Calculated properties

We ran DD-PBE0 on HSE06 geometries on a chromium–aluminum defect pair (Cr_i–Al_Si) in diamond cubic Si (charge 0, spin 5/2, about C3v symmetry, nucleus: Si with 3 Si at 2.34 to 2.39 Å, 1 Al at 2.48 Å and 1 Cr at 2.73 Å, 2.73 Å from the atom with the most spin, mean of 3 alike) and found that its net spin within the atom's Voronoi cell is 0.066 electrons. When iron at an interstitial site (Fe_i) in 4H-SiC [P63mc, hexagonal] (4H polytype, charge -1, spin 1/2, about C1 symmetry, nucleus: Fe with 4 C at 1.98 to 2.02 Å and 6 Si at 2.19 to 2.27 Å, part of the defect and with the most spin) is calculated with DD-PBE0 on HSE06 geometries, the net spin within the atom's Voronoi cell is 0.880 electrons.